Simulation summary

## SrRhAl4Si2 in P4/mmm, Ag substituting for Rh, 12.5% Ag
MS-PBEl results
density of states within about 0.4 eV of the Fermi level: 0.239 states/eV per atom

## AuCu<sub>2</sub>GeTe<sub>4</sub> in I-42m
LDA results
density of states within about 0.4 eV of the Fermi level: 0.428 states/eV per atom

## GeHfPt in P-62m
PBEsol results
density of states within about 0.4 eV of the Fermi level: 0.406 states/eV per atom

## AgLa<sub>2</sub>Pt<sub>3</sub>Sn<sub>4</sub> in P-4m2, V<sub>Pt</sub><sup>×</sup> center (5-fold site), 30 atoms per supercell
r²SCAN results
density of states within about 0.4 eV of the Fermi level: 0.451 states/eV per atom

## 4Hb-Se<sub>2</sub>Ta in P6<sub>3</sub>/mmc
r2SCAN+rVV10 results
density of states within about 0.4 eV of the Fermi level: 0.527 states/eV per atom

## BaBi<sub>3</sub>Pd<sub>2</sub> in R-3m, V<sub>Pd</sub><sup>×</sup> center (next to 6 Bi), 24 atoms per supercell
LDA results
density of states within about 0.4 eV of the Fermi level: 0.401 states/eV per atom

## Al<sub>2</sub>Ga<sub>3</sub>Y in P-3m1
HSE06 results
density of states within about 0.4 eV of the Fermi level: 0.197 states/eV per atom

## Rh<sub>6</sub>ScZr<sub>5</sub> in Cmmm
r²SCAN results
density of states within about 0.4 eV of the Fermi level: 0.860 states/eV per atom

## Ca2RhNi3Sb4 in P-4m2
r2SCAN+rVV10 results
density of states within about 0.4 eV of the Fermi level: 0.570 states/eV per atom

## AgHfSc in Pnma
LDA results
density of states within about 0.4 eV of the Fermi level: 1.019 states/eV per atom

## BaPt2CuGa4 in R-3m
LDA results
density of states within about 0.4 eV of the Fermi level: 0.432 states/eV per atom

## CoCu in P3m1
r²SCAN results
density of states within about 0.4 eV of the Fermi level: 0.590 states/eV per atom
spin polarisation near the Fermi level: -51.57 %
largest spin moment on one atom: 1.902 μB

## La<sub>6</sub>Se<sub>8</sub>Y in I4/mmm, Y<sub>La</sub><sup>×</sup> center, 30 atoms per supercell
vdW-DF results
density of states within about 0.4 eV of the Fermi level: 0.548 states/eV per atom

## PW in P-6m2
vdW-DF2 results
density of states within about 0.4 eV of the Fermi level: 0.403 states/eV per atom

## Ni<sub>3</sub>W in Pm-3n, Pt<sub>Ni</sub> center, doped with 4.17% platinum
PBEsol results
density of states within about 0.4 eV of the Fermi level: 0.399 states/eV per atom

## NiPdSi<sub>2</sub> in P4mm
PBEsol results
density of states within about 0.4 eV of the Fermi level: 0.294 states/eV per atom
energy of mixing from NiSi and PdSi in the Pmmn structure: 43.05 meV/atom

## AuCu<sub>3</sub>Sn<sub>4</sub>Sr<sub>2</sub> in P-4m2, V<sub>Sr</sub><sup>×</sup> center, 30 atoms per supercell
r²SCAN results
density of states within about 0.4 eV of the Fermi level: 0.417 states/eV per atom

## C<sub>3</sub>In<sub>2</sub>N<sub>3</sub>Ti<sub>8</sub> in P-3m1
WC results
density of states within about 0.4 eV of the Fermi level: 0.344 states/eV per atom

## Cu<sub>5</sub>NiPt<sub>2</sub> in Pbam, Cu<sub>Ni</sub><sup>×</sup> center, 32 atoms per supercell
r2SCAN+rVV10 results
density of states within about 0.4 eV of the Fermi level: 0.633 states/eV per atom

## Mo<sub>2</sub>Ti<sub>2</sub>V in R-3m
r²SCAN results
density of states within about 0.4 eV of the Fermi level: 1.157 states/eV per atom

## AuInSb in P3m1
LDA results
density of states within about 0.4 eV of the Fermi level: 0.503 states/eV per atom

## NbMo7 in R-3m, neutral B interstitial, 32-atom cell
r2SCAN+D3(BJ)-ATM results
density of states within about 0.4 eV of the Fermi level: 0.552 states/eV per atom

## AlB2-type MnB2 in P6/mmm
LAK results
density of states within about 0.4 eV of the Fermi level: 0.127 states/eV per atom
largest spin moment on one atom: 3.210 μB
lab value: ordered moment = 2.6 μB (for Mn, 77 K)

## C<sub>3</sub>Ti<sub>3</sub>V in Cmcm, Ti<sub>i</sub><sup>×</sup> center, 28 atoms per supercell
rMS-RPBEl results
remark: doubtful: the average over energy may be far from the value at the Fermi level itself, and can even change the other way
density of states within about 0.4 eV of the Fermi level: 0.437 states/eV per atom